With DFT (LDA), we obtain for Co4 Ni2 Ru1 (space group Cm) ((010) in-plane biaxial strain of -1.6%) a magnetic moment of 0.84 μ_B/atom.